Calculated properties

- methylated a-SiO2 (SiOCH model) with 2.8 Si-CH3 and 1.4 OH per nm², reaction OH* + OctSH → C8H17S* + H2O (OctSH = 1-octanethiol), supercell area 2.90 nm², p_gas = 10 Pa: transition-state theory on ωB97M-V//r²SCAN+rVV10 (remark: r2SCAN+rVV10 missed its lab check on sticking probabilities; one patch of a glass that a learned potential made; the slab may have a lower form) Arrhenius E_a of the reaction from the adsorbed state at 250 °C 1.61 eV, log10 of the forward rate constant from the adsorbed state (s⁻¹) at 250 °C -4.4, log10 of the reverse rate constant in s⁻¹ at 250 °C 4.4, decadic logarithm of the reaction probability per incident molecule at 250 °C -15.3
- NH2/NH-terminated amorphous Si3N4 (4.3 NH2/nm², 4.3 NH/nm²), reaction N-H* + Ru(EtCp)(dmpd) → N-Ru(EtCp)* + Hdmpd (Ru(EtCp)(dmpd) = (2,4-dimethylpentadienyl)(ethylcyclopentadienyl)ruthenium), supercell area 1.16 nm², p_gas = 10 Pa: transition-state theory on r²SCAN+rVV10 (remark: this method missed its lab check on sticking probabilities; crowded by its periodic images; its edge-sharing tetrahedra may be unusually reactive; one patch of a glass that a learned potential made; the saddle may be that of another motion; the slab has a lower form) Arrhenius E_a of the reaction from the adsorbed state at 250 °C 1.25 eV, log10 of the first-order pre-exponential factor for reaction of the adsorbed species in s⁻¹ at 250 °C 13.5, log10 of the forward rate constant from the adsorbed state (s⁻¹) at 250 °C 1.5, log10 of the reverse rate constant in s⁻¹ at 250 °C 9.0, log10(r_fwd / s⁻¹) per site at 250 °C, reverse reaction neglected -4.3
- bare W(110) slab, reaction CoCp2 → C10H9Co* + H* (by C-H scission; CoCp2 = bis(cyclopentadienyl)cobalt), supercell area 1.13 nm², p_gas = 10 Pa: transition-state theory on r²SCAN+rVV10 (remark: this method missed its lab check on sticking probabilities; the adsorbed molecule has a nearly broken bond) Arrhenius E_a of the reaction from the adsorbed state at 250 °C 0.43 eV, log10 of the first-order pre-exponential factor for reaction of the adsorbed species in s⁻¹ at 250 °C 13.4, log10 of the forward rate constant from the adsorbed state (s⁻¹) at 250 °C 9.2
- bare Ru(0001), reaction HfCl4 → HfCl3* + Cl* at a full inhibitor layer of benzotriazole (bound by benzotriazole → C6H5N3*; 1.9 per nm²), 1.57 nm² cell, gas at 10 Pa: transition-state theory on optB88-vdW//r²SCAN+rVV10 (remark: not checked against measurements; with estimated vibrations) Arrhenius E_a of the reaction from the adsorbed state at 250 °C 0.23 eV, log10 of the forward rate constant from the adsorbed state (s⁻¹) at 250 °C 10.9, log10 of the reverse rate constant in s⁻¹ at 250 °C 12.0, log10(r_fwd / s⁻¹) per site at 250 °C, reverse reaction neglected 4.1